Computed values

| formula | system | method | remark | ⁶⁷Zn quadrupole coupling C_Q (eQV_zz/h) [MHz] | quadrupole asymmetry parameter η |
|---|---|---|---|---|---|
| a-In–Ga–Zn–O with cation ratio In:Ga:Zn = 2:1:2 | Zn atom (bonded to 4 O; 3.88 Å from the defect) at an O vacancy with one H 2.2 Å away (charge -1; as H on metal; the missing O was bonded to 3 In and 1 Ga; the metals nearest to the vacant site are Ga at 1.6 Å, In at 2.2 Å, In at 2.5 Å, In at 2.5 Å and Ga at 3.4 Å) | r²SCAN | such values missed their lab check; a learned potential made the glass; it may ionize in a larger cell; metals trap two of the electrons, and in HSE06 such forms are almost never as stable as charge +1 | 17.6 | 0.82 |